First-principles data

Formula; Symmetry; System; Theory; Remark; Result
reaction Ir(C2H4)2Cp(g) + 2 Al(CH3)3(g) → IrAl(s) + AlCp(g) + 7/2 C2H4(g) + 3 CH4(g); -; -; r²SCAN+rVV10//rev-vdW-DF2; this method missed its lab check, putting depositions too far uphill; "reaction energy from total electronic energies -1.43 eV; ΔG_rxn (200 °C, each gas at 1 bar) -3.96 eV; ΔG_rxn (300 °C, each gas at 1 bar) -4.46 eV; ΔG_rxn (400 °C, each gas at 1 bar) -4.95 eV"
CFO/Ru(0001); -; -; rev-vdW-DF2; some starts fell apart, so it may be short-lived; "shortest O-Ru distance (adsorbate O, surface Ru) 2.18 Å; shortest C-Ru distance (adsorbate C, surface Ru) 2.01 Å; d_O–C of the adsorbed species 1.25 Å; d_C–F of the adsorbed species 1.35 Å"
4H-SiC; -; gold diffusing interstitially, path: the lowest for long-range travel within one plane, charge +1; DFT-r2SCAN; "a rival form or path lies close; not checked against measurements"; "migration barrier at a hydrostatic volumetric strain of -1.5% 1.057 eV; migration barrier at a hydrostatic volumetric strain of +1.5% 0.946 eV; activation energy for migration under -2% biaxial strain in the (001) plane 1.491 eV; activation energy for migration under +2% biaxial strain in the (001) plane 0.892 eV; lowest migration barrier over all orientations with uniaxial stress along [100] giving -1% strain 1.020 eV; lowest migration barrier over all orientations with uniaxial stress along [100] giving +1% strain 0.937 eV"
intermediate formed when RhCl(PF3)2 undergoes gas-phase ligand exchange with BH3 to yield RhH(PF3)2 and BH2Cl; -; S = 0, new bonds formed and old bonds not yet broken; ωB97X-D3(BJ); -; "r(B–Cl) for the bond made in the reaction 1.91 Å; bond order (Mayer) of the B–Cl bond formed on going from reactants to products 0.78"
amorphous Al2O3 with 7.2 F per nm²; -; C atom (bonded to H, O and 2 C) of intact adsorbed iPrOH, coverage 0.90 per nm²; r²SCAN on r²SCAN+rVV10 geometries; "one small patch, and a learned potential made the glass; the surface is metastable, as it has a lower form"; "Bader atomic charge q(C) in the electronic ground state 0.40 e; Bader charge on C in the core-hole state, including the charge of the hole -0.61 e; gain in QTAIM electron population of the adsorbate due to the core hole (exaggerates the charge transfer) 0.08"
vacancy left by removing one Si atom from the Ru/Si-terminated (211) surface of CsCl-type RuSi; -; bulk-terminated surface; r²SCAN + transition-state theory with r²SCAN vibrations; "this method missed its lab check on pure metals' adatoms; this ideal face wouldn't be stable in equilibrium"; "log₁₀(D⊥ / cm² s⁻¹) of the defect at 300 °C, perpendicular to [01-1] -19.9; common logarithm of the surface mass-transport product δD (cm³/s) across [01-1] in stoichiometric material at 100 °C -65.7; common logarithm of the surface mass-transport product δD (cm³/s) across [01-1] in stoichiometric material at 300 °C -46.0; common logarithm of the surface mass-transport product δD (cm³/s) across [01-1] in stoichiometric material at 400 °C -40.6"
surface dissociation step C2H6* + * → C2H5* + H* on Co/Si-terminated CoSi(100); -; -; harmonic transition-state theory on r²SCAN+rVV10//rev-vdW-DF2; "the same calculation in rev-vdW-DF2 missed its lab check on barriers; the slab's lower magnetic state isn't used"; "log10(kf/s⁻¹) at 200 °C 5.7; log10(kf/s⁻¹) at 300 °C 6.8; log10(kf/s⁻¹) at 400 °C 7.6; log10(k_rev/s⁻¹) at 300 °C, per site at unit coverages 8.3; log10 of the reaction probability per gas-surface collision at 300 °C -4.1"
bare Cu(111); -; "reaction [C2H5O]* + Hf(OtBu)4 → OtBu* + [C2H5O]Hf(OtBu)3 (Hf(OtBu)4 = tetrakis(tert-butoxo)hafnium) at a full inhibitor layer of ethanol (bound by EtOH → C2H5O* + ½ H2; 4.7 per nm²), less one molecule per cell,, 1.48 nm² cell, gas at 10 Pa"; transition-state theory on rev-vdW-DF2//r²SCAN+rVV10; "not checked against measurements; from a constrained structure, not a true saddle; with estimated vibrations"; "log10 of the net rate per site in s⁻¹ at 150 °C, for this reaction in the absence of competing ones -10.7; log10 of the net rate per site in s⁻¹ at 250 °C, for this reaction in the absence of competing ones -9.5; log10 of the net rate per site in s⁻¹ at 350 °C, for this reaction in the absence of competing ones -8.7"
initially bare bixbyite Y2O3(111) surface after replacement of 1.5 O/nm² with Cl (2 Cl per O replaced); -; 1.94 nm² surface cell; r²SCAN+rVV10; from a provisional projection; "mean ICOHP per Cl-Y bond, added Cl with 3 Y neighbors -2.29 eV; average covalent bond order ICOBI between Cl and Y for newly added Cl bonded to 3 Y 0.33"
substoichiometric antipolar Pbca Hf0.25Zr0.75O2 missing 6.25% of its oxygen atoms, with the vacancies uncompensated; -; fully relaxed, single Zr24Hf8O60 SQS; r²SCAN+rVV10; not checked against measurements; "minimum pseudocubic lattice parameter 5.027 Å; pseudocubic lattice parameter bpc, with apc ≤ bpc ≤ cpc 5.030 Å; longest edge of the pseudocubic cell 5.250 Å"
BPSG (Si28B6P4O75 model, Si:B:P = 14:3:2); -; reaction B-O + NH3 → B-NH2 + H-O of one molecule with one B-O bond, at one 1.37 Å bond of the attacked BO3 unit, selected for low transition-state energy, the leaving O bridging 1 B and 1 Si at an angle of 144°; rev-vdW-DF2 on r²SCAN+rVV10 geometries; "the same calculation in r2SCAN+rVV10 missed its lab check on reaction energies; the glass is a bond-switching model"; ΔE_rxn (vs. free molecule + empty glass, negative = favourable) 0.24 eV
the gas-phase dissociative electron attachment e⁻ + SiFCl2Br → SiFClBr + Cl⁻; -; -; CCSD(T)//ωB97X-D3(BJ); not checked against measurements; Eth (thermochemical, 0 K) 1.23 eV
tantalum carbide (Ta2C); P-3m1; H at a vacancy trap on the C sublattice; r²SCAN+rVV10 on rescaled r²SCAN geometries; not checked against measurements; "log10 of the vacancy concentration per host atom required to trap 50% of the H at 100 °C -8.2; log10 of the vacancy concentration per host atom required to trap 50% of the H at 400 °C -4.7; log10 of the vacancy concentration per host atom required to trap 50% of the H at 800 °C -3.2"
rutile TiO2 with 2 Nd for Ti and 1 O vacancy in 12 formula units; -; lowest arrangement found, stress-free, space group P1, the ideal rutile cell's axes a ≤ b; DFT-PBEsol; "not checked against measurements; the rutile cell is partly reconstructed; the rutile cell can't hold a distortion that may lower it; an anion lies between two sites, so this means little; the cell is polar, so this may be a frozen ferroelectric's response; undoped rutile TiO2 comes out much too soft; includes local shifts around the defects"; ionic dipole moment per unit volume from formal charges 22.2 μC/cm2
a-WO3 surface (4.1 OH nm⁻²) representing the native oxide of tungsten; -; reaction Mo(C6H6)2 → Mo(C6H6)* + C6H6, in-plane cell area 1.46 nm², pressure of the gas 10 Pa; transition-state theory on optB88-vdW//r²SCAN+rVV10; "r2SCAN+rVV10 missed its lab check on sticking probabilities; a lower path may exist; a structure isn't fully relaxed; an electron probably moves on adsorption; an upper limit; from a constrained structure, not a true saddle; may be too low, as electrons probably enter the slab's coarsely sampled conduction band; one patch of a glass that a learned potential made; the adsorbed molecule is an ion; with estimated vibrations"; "log10 of the net rate per site in s⁻¹ at 150 °C, for this reaction in the absence of competing ones 0.6; log10 of the net rate per site in s⁻¹ at 250 °C, for this reaction in the absence of competing ones 2.8; log10 of the net rate per site in s⁻¹ at 350 °C, for this reaction in the absence of competing ones 3.3; log10 of the net rate per site in s⁻¹ at 450 °C, for this reaction in the absence of competing ones 2.9"
clean TiN(100); -; C atom (bonded to 3 H and C) of intact adsorbed SiMe3(OEt), adsorbed at an areal density of 0.86/nm²; r²SCAN ΔSCF on r²SCAN+rVV10 geometries; not checked against measurements; initial-state part of the C 1s shift (relative to C bonded to 3 H and C in gaseous SiMe3(OEt), after adding the adsorbate-free surface's work function) 0.72 eV
cyclo[CH(SiI2)CHCHCHCH](a) → Cp(a) + SiI2(a) step on a NbSi2(10-12) slab with Si termination; -; -; optB88-vdW//rev-vdW-DF2; "the same calculation in rev-vdW-DF2 missed its lab check; a bond is so stretched that an adsorbate may be little more than its pieces; further bonds break past the saddle"; forward activation barrier from the adsorbed reactant 1.00 eV
3C-SiC (space group F-43m) with 1.56% of the C atoms replaced by As (7.6×10²⁰ cm⁻³); -; periodically doped with neutral impurities, r2SCAN cell parameters from before doping, excluding SOC; DFT-r2SCAN; "not checked against measurements; the Fermi level is uncertain"; Fermi level position above the CBM 0.393 eV
originally adsorbate-free amorphous InGaZnO4 following oxygen-to-bromine exchange (3.4 O removed per nm², 2 Br added per O removed); -; 1.16 nm² surface cell; r²SCAN+rVV10; "a rebuilt layer, which a real surface needn't reach; from a provisional projection; one patch of a glass that a learned potential made"; "initial mean ICOHP of intact Ga–O backbonds, surface Ga later bonded to 1 added Br -5.82 eV; final-state average ICOHP of the unbroken back bonds to O of surface Ga atoms having 1 added Br neighbors -5.62 eV"
an isolated pair of neutral Be and F atoms; -; lowest electronic state found, classical scattering by the repulsive part of the potential, by centre-of-mass energy; scalar-relativistic MP2; not checked against measurements; "momentum-transfer cross section at 100 eV 1.15 Å²; momentum-transfer cross section at 300 eV 0.528 Å²; momentum-transfer cross section at 1000 eV 0.177 Å²; momentum-transfer cross section at 3000 eV 0.0559 Å²"
interstitial O2 molecule in amorphous In-Ga-Zn oxide (In:Ga:Zn = 3:2:1); -; site: beside a void, form at q = 0: triplet O2, metal bonds: none on either O, EC − EF = 0 eV, reference: O2(g); DFT-r2SCAN; "a learned potential made the glass; not checked against measurements, and a related check on crystals missed; without dispersion; one site in one model"; "ΔEf (charge 0) 1.06 eV; ΔEf (charge -1) 0.57 eV; ΔEf (charge -2) 0.30 eV"
gaseous RuS⁻; -; quartet, anion of: ruthenium monosulfide; ωB97X-D3(BJ); -; distance between Ru and S 2.094 Å
NH2⁻ + SnF2 fragmentation channel of gas-phase SnF2(NH2)⁻; -; -; ωB97M-V//ωB97X-D3(BJ); not checked against measurements; fragmentation energy at 0 K 3.59 eV
gas-phase dissociative ionization e⁻ + Ru(CO)3(NCMe) → Ru(CO)3⁺ + MeCN + 2 e⁻; -; NCMe: acetonitrile; ωB97M-V//ωB97X-D3(BJ); "not checked against measurements; far from the other functionals"; Eth (thermochemical, 0 K) 8.50 eV
step *Rh(acac)3 → *Rh(CH3C(O)CHC(CH2)O)(acac)2 + *H on the (111) facet of rhodium; -; acac: acetylacetonate; harmonic transition-state theory on rev-vdW-DF2; this method missed its lab check on barriers; "log10(kf/s⁻¹) at 200 °C 10.0; log10(kf/s⁻¹) at 300 °C 10.6; log10(kf/s⁻¹) at 400 °C 10.9; log10(k_rev/s⁻¹) at 300 °C, per site at unit coverages -0.1; log10 of the reaction probability per gas-surface collision at 300 °C 0.0"
disordered RuO2 layer on Ru(0001), with 3.8 OH per nm² (a model of ruthenium's native oxide); -; "reaction Ru(tmm)(CO)3 → Ru(tmm)(CO)2* + CO (Ru(tmm)(CO)3 = tricarbonyl(trimethylenemethane)ruthenium) at a full inhibitor layer of (dimethylamino)trimethylsilane (bound by SiMe3(NMe2) + H* → SiC3H9* + C2H7N; 2.5 per nm²), 1.57 nm² cell"; optB88-vdW//r²SCAN+rVV10; "not checked against measurements; a surface atom is drawn up, over an unknown barrier; its electronic state is in doubt; one patch of a glass that a learned potential made"; reaction energy including product desorption, relative to the separated reactants 1.56 eV
vapor-phase ligand metathesis of Hf(CH3O)4 with AlH3 giving HfH(CH3O)3 and AlH2(CH3O); -; -; transition-state theory with Eckart tunneling on PBE0-D3(BJ)//ωB97X-D3(BJ); "not checked against measurements; in ωB97M-V at 300 °C it's limited by the products' separation, so only an upper bound; overstated, as the saddle lies below the reactants; the pair may be trapped as a complex"; "log10 k at 100 °C (high-pressure limit, k in cm³ molecule⁻¹ s⁻¹) -11.3; log10 k at 200 °C (high-pressure limit, k in cm³ molecule⁻¹ s⁻¹) -10.4; log10 k at 300 °C (high-pressure limit, k in cm³ molecule⁻¹ s⁻¹) -9.9; log10 k at 400 °C (high-pressure limit, k in cm³ molecule⁻¹ s⁻¹) -9.6"
Ruddlesden-Popper Sr3Ti2O7; -; (001) film at +3% biaxial strain, space group Cmc21, the ideal Ruddlesden-Popper cell's axes a ≤ b, single domain at 0 K and fixed strain; DFT (LDA); "the same calculation in r2SCAN+rVV10 missed its lab check; the cell is polar, so this may be a frozen ferroelectric's response"; "lowest principal static dielectric constant 20.9; middle eigenvalue of the static dielectric tensor 49.1; static dielectric constant εs (largest principal component) 71.6"
decomposition of surface-bound CH3C(CH2)NC to surface-bound CH3C(CH)NC and hydrogen adatom on Ni(111); -; -; harmonic transition-state theory on optB88-vdW//rev-vdW-DF2; the same calculation in rev-vdW-DF2 missed its lab check on barriers; "log10(kf/s⁻¹) at 200 °C 8.9; log10(kf/s⁻¹) at 300 °C 9.8; log10(kf/s⁻¹) at 400 °C 10.4; log10(k_rev/s⁻¹) at 300 °C, per site at unit coverages 7.7"
SrTiO3 (perovskite); -; (001) film clamped to the lattice of SrIrO3, space group Ima2, pseudocubic axes a ≤ b; DFT (LDA); "not checked against measurements; the cell is polar, so this may be a frozen ferroelectric's response; its symmetry isn't settled; omits the quantum motion that keeps real SrTiO3 non-polar"; ionic dipole moment per unit volume from formal charges 15.0 μC/cm2
C2H4(ads) → 2 CH2(ads) on RhAl(110) with Al/Rh termination; -; -; RPBE//rev-vdW-DF2; -; "forward activation barrier from the adsorbed reactant 2.06 eV; saddle-point energy with respect to the gaseous reactant 1.61 eV"
intermetallic MoZn7; Fm-3m; r2SCAN-relaxed structure; LAK; -; "ballistic conductance per unit area across the (001) plane 0.504 ×10¹⁵ S/m²; ballistic conductance per unit area across the (110) plane 0.475 ×10¹⁵ S/m²; ballistic conductance per unit area across the (111) plane 0.467 ×10¹⁵ S/m²"